First-principles data

TiC (Fm-3m, cubic), oxygen at an interstitial site (O_i), O on the C site with the host atom pushed off it, p(O2) = 1 bar, assuming no compound formation by PBEsol on rescaled r²SCAN geometries (remark: not checked against measurements; beyond the dilute limit, so only a formal value) => log10 of the solubility in O atoms per host atom (100 °C) 13.2, log10 of the solubility in O atoms per host atom (400 °C) 5.5, log10 of the solubility in O atoms per host atom (800 °C) 2.1
ZrN (Fm-3m, cubic), oxygen at an interstitial site (O_i), in equilibrium with H2O and H2 at 1 bar each, compound phases excluded by PBEsol on rescaled r²SCAN geometries (remark: not checked against measurements) => log10 of the solubility in O atoms per host atom (100 °C) -31.0, log10 of the solubility in O atoms per host atom (400 °C) -18.3, log10 of the solubility in O atoms per host atom (800 °C) -12.3